First-principles data

Ca2BN (C2/m)
functional: r²SCAN+rVV10
ΔH_f: -0.85 eV atom⁻¹